Si, O-C pair (O(i)–C(i)), charge +1, spin 1/2, about Cs symmetry, nucleus: Si with 4 Si at 2.32 to 2.36 Å, 3.38 Å from the atom with the most spin, mean of 2 alike; DD-PBE0 on HSE06 geometries (remark: sensitive to the k-mesh); integrated spin magnetization in the atom's Voronoi volume: 0.038 electrons